Simulation summary

We ran PBEsol on HSE06 geometries on the model's 7 N atoms bonded to three Ga and one Si in the GaN in a stack of SiO2 on the polar faces of GaN (remark: atoms' shifts narrowly missed their lab check; one small model of the interface) and found that its mean initial-state N 1s core-level shift (CLS), referenced to the average BE inside the GaN is -0.01 eV, its lowest initial-state contribution to the nitrogen 1s chemical shift from the mean peak position inside the GaN is -0.29 eV and its maximum N 1s BE shift in the initial-state approximation, referenced to the mean BE inside the GaN is 0.38 eV.
We ran PBEsol + SOC + Boltzmann transport on bcc W(100) roughened by 0.25 monolayer of its own atoms on random lattice sites (2-sample average, 161 Å² lateral cell) (remark: the same calculation in r2SCAN missed its lab check; the bare face reconstructs in this cell) and found that its diffuse scattering fraction 1 - p (0 for specular scattering) is 0.779 and its Δρ·d per surface, thick-film limit is 15.75 μΩ cm nm.